DFT results

Ga₂NP (No. 156) by DFT (PBE) -> DOS within ~0.2 eV of E_F 0.084 states/eV per atom
Ni₂GeSi(001) slab (No. 11), 5.7 Å film by DFT-LDA -> DOS within ~0.2 eV of E_F 0.485 states/eV per atom